{"formula": "amorphous Dy0.6Al0.4O1.5/4H-SiC interface", "xc": "r2SCAN with hybrid band edges", "remark": "a learned potential made the glass; this method failed a lab check: barrier for electrons; 4f levels left out", "conduction-band offset ΔEc (Dy0.6Al0.4O1.5 minus 4H-SiC) [eV]": 0.591}
{"formula": "film of Zr3Si2 on AlAs(110)", "xc": "r2SCAN with HSE06 band edges", "remark": "this method failed its lab check", "Ec − EF at the interface [eV]": 0.74, "EF − Ev at the interface [eV]": 1.25}
{"formula": "cubic CoGa(110)/hexagonal BeO(10-10) Schottky contact", "xc": "r2SCAN+rVV10 with HSE06 band edges", "remark": "this method failed a lab check: a barrier's change between two metals on one substrate", "Ec − EF at the interface [eV]": 5.14, "EF − Ev at the interface [eV]": 4.46}
{"formula": "P4/mcc NbTe4(100) on I-42m Zr3GeO8(101)", "xc": "r2SCAN+rVV10 with HSE06 band edges", "remark": "this method failed a lab check: a barrier's change between two metals on one substrate", "Ec − EF at the interface [eV]": 3.66, "EF − Ev at the interface [eV]": 2.06}